Simulation summary

* single Ag adatom at a close-packed step on the Ta(110) surface: transition-state theory on r2SCAN+rVV10 with PBEsol's prefactor (remark: this method missed its lab check on barriers; the program warned about an electronic state; the slab's magnetism may be an artefact) single-path rate of adatom descent at the step via the hopping mechanism at 25 °C 530 s⁻¹, single-path rate of adatom descent at the step via the hopping mechanism at 100 °C 40000 s⁻¹, single-path rate of adatom descent at the step via the hopping mechanism at 250 °C 5.5e+06 s⁻¹, single-path rate of adatom descent at the step via the hopping mechanism at 400 °C 8.5e+07 s⁻¹
* single Cr adatom at a close-packed step on the Cu(100) surface: transition-state theory on RPBE with r2SCAN+rVV10's prefactor (remark: the same calculation in r2SCAN+rVV10 missed its lab check on barriers) single-path rate of adatom descent at the step via the hopping mechanism at 25 °C 53 s⁻¹, single-path rate of adatom descent at the step via the hopping mechanism at 100 °C 8100 s⁻¹, single-path rate of adatom descent at the step via the hopping mechanism at 250 °C 2.5e+06 s⁻¹, single-path rate of adatom descent at the step via the hopping mechanism at 400 °C 5.9e+07 s⁻¹
* single Bi adatom at a close-packed step on the Pt(100) surface: transition-state theory on RPBE with r2SCAN+rVV10's prefactor (remark: the same calculation in r2SCAN+rVV10 missed its lab check on barriers) single-path rate of adatom descent at the step via the hopping mechanism at 25 °C 1.7e-05 s⁻¹, single-path rate of adatom descent at the step via the hopping mechanism at 100 °C 0.045 s⁻¹, single-path rate of adatom descent at the step via the hopping mechanism at 250 °C 360 s⁻¹, single-path rate of adatom descent at the step via the hopping mechanism at 400 °C 51000 s⁻¹
* a single Sb adatom at an A step (with a square microfacet) of Ag(111): transition-state theory on PBEsol with r2SCAN+rVV10's prefactor (remark: the same calculation in r2SCAN+rVV10 missed its lab check on barriers) single-path rate of adatom descent at the step via the hopping mechanism at 25 °C 6.1 s⁻¹, single-path rate of adatom descent at the step via the hopping mechanism at 100 °C 1200 s⁻¹, single-path rate of adatom descent at the step via the hopping mechanism at 250 °C 480000 s⁻¹, single-path rate of adatom descent at the step via the hopping mechanism at 400 °C 1.3e+07 s⁻¹